Simulation summary

crystal; symmetry; method; shear modulus [GPa]; Young's modulus [GPa]; Poisson ratio; density [g/cm³]; hydrostatic bulk modulus [GPa]; universal anisotropy index
Sr3TiRuO7; I4mm; r²SCAN; 89.0; 225; 0.26; 5.58; 158; 0.18